DFT results

Calculations on a P4mm PbTiO3(001) slab between two RuO2-terminated SrRuO3(001) electrodes held at the same potential (t_FE = 17 cation layers, PbO-terminated, film strain ε_xx = ε_yy = -3%, cubic perovskite SrRuO3 strained to the FE lattice, sharp interfaces, single domain) with r2SCAN+rVV10 (remark: not checked against measurements; carriers spilled into the film in r2SCAN+rVV10, so barriers and fields reflect a pinned band edge, not the interface) yield an out-of-plane polarization in the film's middle as a share of the bulk's of 90 %.
Calculations on OH precursor or reactant on an unpassivated monoclinic ZrO2(-111) surface (0.75 intact molecules per nm²) with ωB97M-V//r2SCAN+rVV10 (remark: not checked against measurements) yield an adsorption energy (negative if bound) of -1.81 eV.
With HSE06 + Boltzmann transport with a constant mean free path, we obtain for hexagonal La5 Pb3 Ru1 (space group No. 193) (r²SCAN geometry) (remark: the same calculation in r2SCAN missed its lab check; the mean Hall coefficient's sign depends on the scattering that is assumed; so anisotropic that a polycrystal's value can lie far from the mean) an ordinary weak-field Hall coefficient at 295 K (negative if electron-like) (field along a) of -4.38 ×10⁻¹⁰ m³/C, an ordinary weak-field Hall coefficient at 295 K (negative if electron-like) (field along c) of 1.87 ×10⁻¹⁰ m³/C and an ordinary weak-field Hall coefficient at 295 K (negative if electron-like) (averaged over directions) of -2.29 ×10⁻¹⁰ m³/C.
Calculations on W(CH3)5* on Si-terminated t-WSi2(112) with optB88-vdW//rev-vdW-DF2 (remark: the same calculation in rev-vdW-DF2 missed its lab check) yield a formation energy (against W(s), CH4(g) and H2(g)) of 4.96 eV.